Simulation summary

We ran TASK on interstitial Cl atom in the vicinity of the a-HfO₂/a-In₃GaZn₂O₈ interface (d = 0.3 Å into a-In₃GaZn₂O₈ (interface 2), coordination 1 O + 1 Zn for charge +1 and 2 Hf + 1 Zn for charge -1) (remark: one site in one model; shallow levels aren't counted; includes a wider rearrangement of the stack; the defect moves or rebonds away from this site) and found that its thermodynamically stable charge state with EF at the valence band maximum of amorphous In₃GaZn₂O₈ is 1 e and its charge state of lowest formation energy at the conduction band minimum of amorphous In₃GaZn₂O₈ is -1 e.